Simulation summary

| Formula | Case | Theory | Workfunction [eV] |
|---|---|---|---|
| Ca2Ir2In | (100) film, about 10 Å thick (on the ordered crystal's own axes), with Sr for the outermost Ca | r2SCAN | 2.44 |